First-principles data

With harmonic transition-state theory on r2SCAN+rVV10//rev-vdW-DF2, we obtain for the elementary step CH₂CHCHCH₂* → CH₂CHCCH₂* + H* on O-covered Rh(211) with 5.6 preadsorbed O atoms per nm² (1.07 nm² surface supercell) (remark: the same calculation in rev-vdW-DF2 missed its lab check on clean surfaces' barriers; the layer rearranges into a higher form than its reference, and a lower one may exist; the search may have missed a lower arrangement of the layer; the slab's lower magnetic state isn't used) a log10 of the forward rate constant in s⁻¹ at 200 °C of 2.2, a log10 of the forward rate constant in s⁻¹ at 300 °C of 4.0, a log10 of the forward rate constant in s⁻¹ at 400 °C of 5.3 and a log10 k_b (s⁻¹ per site, unit coverages) at 300 °C of 7.8.